Calculated properties

MoPt2Ni (P4/mmm) by OFR2 -> enthalpy of formation -0.24 eV atom⁻¹
WPtCd (P4/nmm), +1.5% equibiaxial strain in (001) by WC -> calculated bandgap energy 0.00 eV